| Formula | Symmetry | Method | Bulk elastic modulus [GPa] |
|---|---|---|---|
| Ti2Fe | Cmcm | r2SCAN meta-GGA | 113 |
| SrPdPt2Ge2 | P-3m1 | r2SCAN meta-GGA | 104 |